Within hybrid DFT (HSE06), a Fe atom occupying a La lattice site in hexagonal La2O3 in P-3m1 (most favourable atomic arrangement for each defect charge) (remark: the supercell may bias an open shell's anisotropy; not checked against measurements) is found to have a strain derivative of the defect formation energy, dE_f/dε, for biaxial tension in the (001) plane, q = +1, EF at the VBM of 142 meV/%, a strain derivative of the defect formation energy for uniaxial stress along [100] (tensile strain positive), charge state +1, EF at the VBM, minimum over defect orientations of -9 meV/% and a maximum strain derivative of the defect formation energy over orientations, uniaxial tension along [100], charge state +1, Fermi level at the VBM of 40 meV/%.

A complex of a N atom occupying an O lattice site and a Si atom occupying a Ga lattice site in beta-Ga2O3 in C2/m (most favourable atomic arrangement for each defect charge) was studied in DD-r²SCAN (remark: the pair may not be bound; the supercell may bias an open shell's anisotropy; not checked against measurements), where its strain derivative of the defect formation energy, dE_f/dε, for biaxial tension in the (001) plane, q = +1, EF at the VBM equals 5 meV/% and its strain sensitivity of the charged-state formation energy at the VBM, q = +1, uniaxial tensile stress along [100], signed per unit tensile strain equals -5 meV/%.

A Pd atom occupying an Al lattice site in α-Al2O3 (most favourable atomic arrangement for each defect charge) was studied in DFT (r2SCAN) (remark: the supercell may bias an open shell's anisotropy; not checked against measurements), where its strain derivative of the defect formation energy, dE_f/dε, for biaxial tension in the (001) plane, q = -1, EF at the VBM equals -368 meV/% and its strain sensitivity of the charged-state formation energy at the VBM, q = -1, uniaxial tensile stress along [100], signed per unit tensile strain equals -130 meV/%.

A vacancy of Si in HfSiO4 in I41/amd (in its lowest form at each charge) was studied in DD-r²SCAN (remark: the supercell may bias an open shell's anisotropy; not checked against measurements), where its strain derivative of the defect formation energy, dE_f/dε, for biaxial tension in the (001) plane, q = -1, EF at the VBM equals -112 meV/%, its strain derivative of the defect formation energy for uniaxial stress along [100] (tensile strain positive), charge state -1, EF at the VBM, minimum over defect orientations equals -62 meV/% and its maximum strain derivative of the defect formation energy over orientations, uniaxial tension along [100], charge state -1, Fermi level at the VBM equals -44 meV/%.

Within DD-r²SCAN, a Zn-on-Ga antisite defect in InGaZnO4 in P2/m (cation-ordered structure, lowest-energy configuration for each charge state) (remark: the supercell may bias an open shell's anisotropy; not checked against measurements) is found to have a strain derivative of the defect formation energy, dE_f/dε, for biaxial tension in the (001) plane, q = +1, EF at the VBM of -22 meV/% and a strain sensitivity of the charged-state formation energy at the VBM, q = +1, uniaxial tensile stress along [100], signed per unit tensile strain of 3 meV/%.

Within hybrid DFT (HSE06), a Cu atom occupying an Al lattice site in rhombohedral LaAlO3 (most favourable atomic arrangement for each defect charge) (remark: rough, as the host's stress is far from linear; the supercell may bias an open shell's anisotropy; not checked against measurements) is found to have a strain derivative of the defect formation energy, dE_f/dε, for biaxial tension in the (001) plane, q = -1, EF at the VBM of -180 meV/%, a strain derivative of the defect formation energy for uniaxial stress along [100] (tensile strain positive), charge state -1, EF at the VBM, minimum over defect orientations of -52 meV/% and a maximum strain derivative of the defect formation energy over orientations, uniaxial tension along [100], charge state -1, Fermi level at the VBM of -32 meV/%.

Within DD-r²SCAN, a vanadium atom occupying a Si lattice site in quartz (SiO2) in P3221 (most favourable atomic arrangement for each defect charge) (remark: the supercell may bias an open shell's anisotropy; not checked against measurements) is found to have a rate of change of formation energy with (001) in-plane biaxial tensile strain at charge 0 of -53 meV/%, a dE_f/dε for uniaxial stress ∥ [100] (ε > 0 in tension, q = 0, min. over orientations) of -34 meV/% and a highest slope of formation energy vs. tensile strain among defect orientations, uniaxial stress along [100], charge 0 of 1 meV/%.

A complex of a N atom occupying an O lattice site and an In monovacancy in cubic In2O3 (most favourable atomic arrangement for each defect charge) was studied in DFT (r2SCAN) (remark: the supercell may bias an open shell's anisotropy; not checked against measurements), where its lowest (most negative or least positive) strain derivative of the formation energy among defect orientations, (001) biaxial tension, q = 0 equals -69 meV/%, its maximum dE_f/dε over defect orientations for biaxial tensile strain in the (001) plane, charge state 0 equals 23 meV/%, its dE_f/dε for uniaxial stress ∥ [110] (ε > 0 in tension, q = 0, min. over orientations) equals -46 meV/% and its highest slope of formation energy vs. tensile strain among defect orientations, uniaxial stress along [110], charge 0 equals 61 meV/%.

An Al atom occupying a Ge lattice site in alpha-quartz GeO2 in P3121 (most favourable atomic arrangement for each defect charge) was studied in hybrid DFT (HSE06) (remark: the supercell may bias an open shell's anisotropy; not checked against measurements), where its strain derivative of the defect formation energy, dE_f/dε, for biaxial tension in the (001) plane, q = +1, EF at the VBM equals -8 meV/%, its strain derivative of the defect formation energy for uniaxial stress along [100] (tensile strain positive), charge state +1, EF at the VBM, minimum over defect orientations equals -5 meV/% and its maximum strain derivative of the defect formation energy over orientations, uniaxial tension along [100], charge state +1, Fermi level at the VBM equals 2 meV/%.

A Nb atom occupying a Mg lattice site in rock-salt MgO (most favourable atomic arrangement for each defect charge) was studied in DFT (r2SCAN) (remark: the supercell may bias an open shell's anisotropy; not checked against measurements), where its lowest (most negative or least positive) strain derivative of the formation energy among defect orientations, (001) biaxial tension, charge state +2, Fermi level at the valence band maximum equals -146 meV/%, its max. slope of formation energy vs. (001) biaxial tensile strain across orientational variants of the defect, q = +2, EF = VBM equals -113 meV/%, its strain derivative of the defect formation energy for uniaxial stress along [110] (tensile strain positive), charge state +2, EF at the VBM, minimum over defect orientations equals -69 meV/% and its maximum strain derivative of the defect formation energy over orientations, uniaxial tension along [110], charge state +2, Fermi level at the VBM equals -54 meV/%.

Within hybrid DFT (HSE06), an O monovacancy in m-HfO2 (most favourable atomic arrangement for each defect charge) (remark: the supercell may bias an open shell's anisotropy; not checked against measurements) is found to have a strain derivative of the defect formation energy, dE_f/dε, for biaxial tension in the (001) plane, q = +1, EF at the VBM of 45 meV/% and a strain sensitivity of the charged-state formation energy at the VBM, q = +1, uniaxial tensile stress along [100], signed per unit tensile strain of 35 meV/%.

Within DD-r²SCAN, a Cr atom occupying a Ti lattice site in anatase TiO2 (most favourable atomic arrangement for each defect charge) (remark: the supercell may bias an open shell's anisotropy; not checked against measurements) is found to have a strain derivative of the defect formation energy, dE_f/dε, for biaxial tension in the (001) plane, q = +1, EF at the VBM of 57 meV/%, a strain derivative of the defect formation energy for uniaxial stress along [100] (tensile strain positive), charge state +1, EF at the VBM, minimum over defect orientations of -3 meV/% and a maximum strain derivative of the defect formation energy over orientations, uniaxial tension along [100], charge state +1, Fermi level at the VBM of 49 meV/%.

A Si atom occupying a Zr lattice site in baddeleyite (ZrO2) (most favourable atomic arrangement for each defect charge) was studied in DFT (r2SCAN) (remark: the supercell may bias an open shell's anisotropy; not checked against measurements), where its strain derivative of the defect formation energy, dE_f/dε, for biaxial tension in the (001) plane, q = +1, EF at the VBM equals 203 meV/% and its strain sensitivity of the charged-state formation energy at the VBM, q = +1, uniaxial tensile stress along [100], signed per unit tensile strain equals -54 meV/%.

A complex of a W atom occupying a Hf lattice site and a Zr monovacancy in HfZrO4 in Pc (alloy with ordered site occupancies, energetically preferred defect structure taken separately for each charge) was studied in DFT (r2SCAN) (remark: the supercell may bias an open shell's anisotropy; not checked against measurements), where its strain derivative of the defect formation energy, dE_f/dε, for biaxial tension in the (001) plane, q = -4, EF at the VBM equals -47 meV/% and its strain sensitivity of the charged-state formation energy at the VBM, q = -4, uniaxial tensile stress along [100], signed per unit tensile strain equals 70 meV/%.

A La atom occupying a Zr lattice site in zircon (ZrSiO4) (most favourable atomic arrangement for each defect charge) was studied in DD-r²SCAN (remark: the supercell may bias an open shell's anisotropy; not checked against measurements), where its rate of change of formation energy with (001) in-plane biaxial tensile strain at charge 0 equals -311 meV/%, its dE_f/dε for uniaxial stress ∥ [100] (ε > 0 in tension, q = 0, min. over orientations) equals -156 meV/% and its highest slope of formation energy vs. tensile strain among defect orientations, uniaxial stress along [100], charge 0 equals -139 meV/%.

Within hybrid DFT (HSE06), a C atom occupying an O lattice site in rutile SnO2 in P42/mnm (most favourable atomic arrangement for each defect charge) (remark: the supercell may bias an open shell's anisotropy; not checked against measurements) is found to have a strain derivative of the defect formation energy, dE_f/dε, for biaxial tension in the (001) plane, q = -1, EF at the VBM of -122 meV/% and a strain sensitivity of the charged-state formation energy at the VBM, q = -1, uniaxial tensile stress along [100], signed per unit tensile strain of -25 meV/%.